Simulation summary

GaAlNP (Cm), Te substituting for P (site 2 of 3), 1 in 9; HSE06 (remark: doubtful: it includes the strain energy of another functional's geometry); substitution energy E_sub 2.4 eV